Calculated properties

the reaction (CH3)2NNH2* → N(CH3)2* + NH2* on Ru(0001) precovered with 9.8 NH per nm², 1.02 nm² cell by rev-vdW-DF2 (remark: the layer rearranges into a higher form than its reference, and a lower one may exist) => N-N distance in the transition state (breaking bond) 1.84 Å, magnitude of the transition state's imaginary frequency (rigid slab) 408 cm-1, net Bader charge on the adsorbate in the transition state -0.14 e, zero-point correction to the forward barrier -0.05 eV
surface reaction N2H4(ads) → 2 NH2(ads) on Mo(321) with NH preadsorbed at a coverage of 12.6 nm⁻², surface cell area 1.11 nm² by rev-vdW-DF2 (remark: the barrier may be too high, as the path starts above the reactants' lowest state) => N-N distance in the transition state (breaking bond) 1.76 Å, magnitude of the transition state's imaginary frequency (rigid slab) 545 cm-1, net Bader charge on the adsorbate in the transition state -0.18 e, zero-point correction to the forward barrier -0.05 eV